DFT results

According to r2SCAN on HSE06 geometries, Mn substituting for La in hexagonal La$_2$O$_3$ (P$\bar{3}$m1) (charge -1, spin 5/2, about C3v symmetry, nucleus: La with 7 O at 2.35 to 2.81 Å, 5.52 Å from the atom with the most spin) (remark: hardly checked against measurements for such a metal; the isotropic part lacks core polarization) has an isotropic ¹³⁹La hyperfine coupling a of 0.76 MHz and an axial ¹³⁹La hyperfine coupling b (A∥ = a + 2b) of 0.21 MHz.